Simulation summary

Calculations on a surface Al atom (bonded to F and 3 N; 1.7 Å below the adsorbate-free surface's top heavy atom; one of 4 alike) beside reacted SiCl4 (split into Cl3Si (on F) and Cl (on Al)) on AlN(0001), with three F for every four top Al atoms (coverage 1.00 per nm²) with r2SCAN ΔSCF on r2SCAN+rVV10 geometries (remark: its lab check passed, but had no case like this; the slab has an unscreened polarization field; other products may be lower) yield an Al 2p3/2 core-level shift from the substrate line (final-state part only) of 0.41 eV.